First-principles data

| Compound | Space group | System | Method | Remark | Result |
|---|---|---|---|---|---|
| In2GaAsSb2 | I-4m2 | (100) surface, 8.8 Å film | mBEEF | doubtful: it includes the strain energy of another functional's geometry | E_surf 0.47 J/m2 |
| Ca4N2ClI | R-3m | (11-20) surface, 3.7 Å film | r²SCAN | - | E_vac − E_CBM 1.54 eV |
| Ir₅Rh₃ | P4/mmm, #123 | - | MN15-L | - | density of electronic states g(E) within roughly 0.4 eV on either side of the Fermi level 1.062 states/eV per atom |
| (100) InTeS surface | Cmcm, #63 | 7.8 Å thick | mBEEF | doubtful: it includes the strain energy of another functional's geometry | E_surf 0.51 J/m2 |
| (110) Mg₄AgIn₅ surface | P4/mmm, #123 | 9.1 Å thick | HSE06 | - | work function Φ 4.04 eV |
| Pt₃TeS₄Se | R3, #146 | - | rVV10 | - | C33 35.75 GPa; C44 27.16 GPa; ν (Hill average) 0.241 |
| (101) Sc₃GeN surface | P4/mbm, #127 | 5.3 Å thick | PBEsol | - | theoretical VBM–CBM gap 0.00 eV |
| (100) MnAlSi surface | P4/nmm, #129 | 9.5 Å thick | MS-B86bl | - | density of electronic states g(E) within roughly 0.2 eV on either side of the Fermi level 0.456 states/eV per atom; spin polarisation near the Fermi level -3.29 %; largest local spin magnetic moment μ_spin 2.839 μ_B |
| (100) LaPdGeP surface | P4/nmm, #129 | 6.2 Å thick | HSE12s | - | theoretical VBM–CBM gap 0.00 eV |
| (11-20) Zr₄InSiC₂ surface | P-6m2, #187 | 8.3 Å thick | TM | doubtful: it includes the strain energy of another functional's geometry | E_surf 2.21 J/m2 |
| (11-20) CuInS₂ surface | R3m, #160 | 9.7 Å thick | LDA | doubtful: it includes the strain energy of another functional's geometry | E_surf 0.54 J/m2 |
| SrIrSiGe₂ | Fmm2, #42 | - | PBEsol | - | density of electronic states g(E) within roughly 0.4 eV on either side of the Fermi level 0.364 states/eV per atom; mixing energy relative to SrIrGe₃ and SrIrSi₃ in the I4mm structure 17.44 meV/atom |